Simulation summary

Compound	Symmetry	Functional	Remark	Result
tetragonal Cs$_2$CdCl$_2$Br$_2$	I4/mmm	r²SCAN	-	calculated E$_g$ (direct) 3.587 eV
tetragonal MoAu$_3$Zn$_2$	P4/mmm	LAK	doubtful: it includes the strain energy of another functional's geometry	formation energy 0.07 eV per atom